{"compound": "amorphous oxide of Ga and Zn in the atomic ratio 2:1", "system": "O atom (bonded to 2 Ga and 1 Zn; 2.94 Å from the defect) at interstitial H (charge -1; as a hydroxyl; nearest metals Ga at 2.4 Å, Zn at 2.5 Å, Ga at 2.7 Å, Zn at 2.8 Å and Ga at 2.9 Å)", "method": "r2SCAN", "remark": "not checked against measurements; a learned potential made the glass; metals trap two of the electrons; includes a lasting rearrangement of the glass; without the cell's charged background, about 0.2 eV higher per unit of positive charge; with the core hole its sign may differ", "initial-state ΔBE(O 1s) vs. the O mean in the defect-free film [eV]": -0.35, "initial-state oxygen 1s core-electron binding energy minus that of the same atom without the defect [eV]": -0.11}
{"compound": "amorphous 1:4:1 indium-gallium-zinc oxide", "system": "O atom (bonded to 1 In and 2 Ga; to 2 In and 2 Ga without the defect; 2.84 Å from the defect) at interstitial H (charge -1; as a hydroxyl; nearest metals Ga at 2.4 Å, Ga at 2.5 Å, In at 2.5 Å, Ga at 3.3 Å and Ga at 3.5 Å)", "method": "r2SCAN", "remark": "not checked against measurements; a learned potential made the glass; the structure isn't a minimum in HSE06; metals trap two of the electrons, and in HSE06 such forms are almost never as stable as charge +1; includes a lasting rearrangement of the glass; without the cell's charged background, about 0.2 eV higher per unit of positive charge; with the core hole its sign may differ", "initial-state ΔBE(O 1s) vs. the O mean in the defect-free film [eV]": -0.10, "initial-state oxygen 1s core-electron binding energy minus that of the same atom without the defect [eV]": -0.40}
{"compound": "amorphous 3:1:1 indium-gallium-zinc oxide", "system": "O atom (bonded to 2 In and 1 Ga; 2.77 Å from the defect) at an O vacancy holding two H (charge 0; as two H on metals; the missing O was bonded to 2 In and 1 Ga; nearest metals In at 1.8 Å, Ga at 2.0 Å, In at 2.9 Å, Zn at 3.1 Å and In at 3.3 Å)", "method": "r2SCAN", "remark": "not checked against measurements; a learned potential made the glass; includes a lasting rearrangement of the glass; with the core hole its sign may differ", "initial-state ΔBE(O 1s) vs. the O mean in the defect-free film [eV]": 0.25, "initial-state oxygen 1s core-electron binding energy minus that of the same atom without the defect [eV]": 0.16}
{"compound": "amorphous oxide of In and Zn in the atomic ratio 2:1", "system": "O atom (bonded to 2 In and 2 Zn; 3.68 Å from the defect) at an O vacancy (charge +2; the missing O was bonded to 3 In and 1 Zn; nearest metals Zn at 2.0 Å, In at 2.4 Å, In at 2.5 Å, In at 2.6 Å and In at 3.3 Å)", "method": "r2SCAN", "remark": "not checked against measurements; a learned potential made the glass; without the cell's charged background, about 0.2 eV higher per unit of positive charge; with the core hole its sign may differ", "initial-state ΔBE(O 1s) vs. the O mean in the defect-free film [eV]": 0.08, "initial-state oxygen 1s core-electron binding energy minus that of the same atom without the defect [eV]": -0.19}
{"compound": "amorphous In-Ga oxide (In:Ga = 1:1)", "system": "O atom (bonded to 2 In and 1 Ga; 2.56 Å from the defect) at an O vacancy with one H 3.4 Å away (charge -1; as H on metal; the missing O was bonded to 3 In and 1 Ga; the metals nearest to the vacant site are In at 1.5 Å, In at 2.0 Å, Ga at 2.2 Å, In at 3.3 Å and Ga at 3.6 Å)", "method": "r2SCAN", "remark": "not checked against measurements; a learned potential made the glass; metals trap two of the electrons, and in HSE06 such forms are almost never as stable as charge +1; without the cell's charged background, about 0.2 eV higher per unit of positive charge; with the core hole its sign may differ", "initial-state ΔBE(O 1s) vs. the O mean in the defect-free film [eV]": -0.06, "initial-state oxygen 1s core-electron binding energy minus that of the same atom without the defect [eV]": 0.11}
{"compound": "amorphous 2:1:3 indium-gallium-zinc oxide", "system": "O atom (bonded to 1 In, 1 Ga and 2 Zn; 2.24 Å from the defect) at interstitial H (charge -1; as H on metal; nearest metals Zn at 1.6 Å, In at 1.9 Å, Zn at 2.4 Å, Zn at 2.5 Å and Ga at 2.9 Å)", "method": "r2SCAN", "remark": "not checked against measurements; a learned potential made the glass; usually not the lowest form at this charge; without the cell's charged background, about 0.2 eV higher per unit of positive charge; with the core hole its sign may differ", "initial-state ΔBE(O 1s) vs. the O mean in the defect-free film [eV]": 0.16, "initial-state oxygen 1s core-electron binding energy minus that of the same atom without the defect [eV]": 0.08}
{"compound": "amorphous In-Zn oxide (In:Zn = 1:1)", "system": "O atom (bonded to 2 In and 2 Zn; 2.63 Å from the defect) at interstitial H (charge +1; as a hydroxyl; nearest metals Zn at 2.3 Å, Zn at 2.3 Å, Zn at 2.6 Å, Zn at 2.9 Å and In at 3.0 Å)", "method": "r2SCAN", "remark": "not checked against measurements; a learned potential made the glass; without the cell's charged background, about 0.2 eV higher per unit of positive charge; with the core hole its sign may differ", "initial-state ΔBE(O 1s) vs. the O mean in the defect-free film [eV]": 0.08, "initial-state oxygen 1s core-electron binding energy minus that of the same atom without the defect [eV]": -0.05}
{"compound": "amorphous oxide of In and Ga in the atomic ratio 1:5", "system": "O atom (bonded to 3 Ga; 3.04 Å from the defect) at an O vacancy (charge 0; the missing O was bonded to 4 Ga; nearest metals Ga at 1.5 Å, Ga at 2.0 Å, Ga at 2.3 Å, Ga at 2.4 Å and Ga at 3.3 Å)", "method": "r2SCAN", "remark": "not checked against measurements; a learned potential made the glass; with the core hole its sign may differ", "initial-state ΔBE(O 1s) vs. the O mean in the defect-free film [eV]": -0.41, "initial-state oxygen 1s core-electron binding energy minus that of the same atom without the defect [eV]": -0.28}